triclinic Si7AsH7 in #1 | r²SCAN+rVV10 | net moment 0.00 μB/atom
WMoSe4 in P-6m2 | r2SCAN meta-GGA | net moment 0.00 μB/atom
trigonal Cs2Na2HgSe2 in #156 | r2SCAN meta-GGA | net moment 0.00 μB/atom
ThGaBi in Cmcm | r²SCAN+rVV10 | net moment 0.00 μB/atom
chalcopyrite magnesium silicon arsenide | r²SCAN+rVV10 | net moment 0.00 μB/atom
tetragonal Cs2PdH4 in #139 | r2SCAN meta-GGA | net moment 0.00 μB/atom
Ti7C in P3m1 | r2SCAN meta-GGA | net moment 0.00 μB/atom
LuIrSi in Pnma | r2SCAN meta-GGA | net moment 0.00 μB/atom
rhombohedral TlPt2Se3 in #166 | r²SCAN+rVV10 | net moment 0.00 μB/atom
orthorhombic CaPbTi2O6 in #26 | r²SCAN+rVV10 | net moment 0.00 μB/atom
tetragonal In2ZrBr6 in #128 | r²SCAN+rVV10 | net moment 0.00 μB/atom
tetragonal CaMgPt in #139 | DFT (PBEsol) | net moment 0.00 μB/atom
cubic Ce6LuGa in #225 | DFT (PBEsol) | net moment 0.00 μB/atom
orthorhombic Na2HgPb in #63 | r²SCAN+rVV10 | net moment 0.00 μB/atom
hexagonal molybdenum disulfide in #187 | r²SCAN+D4 | net moment 0.00 μB/atom
tetragonal CaCl2F8 in #124 | PBE0 | net moment 0.00 μB/atom